DFT results

- β-gallium(III) oxide, Bi-for-Ga substitution, on the Ga site with 6 O neighbours at a mean 2.00 Å, net spin 1 μB at charge +1 and 0 μB at charge 0: HISS (remark: this method missed its lab check) (+/0) donor level above the valence band 2.64 eV, (+/0) donor level below the conduction band 2.75 eV
- Sn-alloyed polar Pca2₁ HfO2 with Sn on 6.25% of cation sites, (111) film at -2% biaxial strain, one quasi-random Hf30Sn2O64 cell, uniform polarization reversal through the tetragonal structure: r2SCAN+rVV10 (remark: not checked against measurements) energy barrier for polarization reversal 65.8 meV per formula unit, energy of the switched state relative to the initial state, with the dopant sites unchanged -2.8 meV per formula unit, P_s along c (ΔP/2) 57.0 μC/cm2, out-of-plane spontaneous polarization 34.0 μC/cm2
- RuAl(110) with 4.0 F per nm² on its terrace, etch step *RuF2 + *F → RuF3(g) (the Ru is an adatom, and takes F from the terrace), 1.00 nm² cell: rev-vdW-DF2//r2SCAN+rVV10 (remark: not checked against measurements; its electronic state is in doubt; r2SCAN+rVV10's magnetism here may be an artefact) ΔE_rxn before desorption of the products 0.87 eV, E_rxn to the adsorbed product (lowest-energy configuration found) 0.08 eV
- exchange reaction InCl3(g) + GeH4(g) → InHCl2(g) + GeH3Cl(g): ωB97M-V//ωB97X-D3(BJ) (remark: not checked against measurements) ΔH_r(T = 298 K) 20.5 kJ/mol, Gibbs free energy change for the reaction at 100 °C and 1 bar 11.7 kJ/mol, Gibbs free energy change for the reaction at 200 °C and 1 bar 8.8 kJ/mol, Gibbs free energy change for the reaction at 300 °C and 1 bar 5.8 kJ/mol, Gibbs free energy change for the reaction at 400 °C and 1 bar 2.7 kJ/mol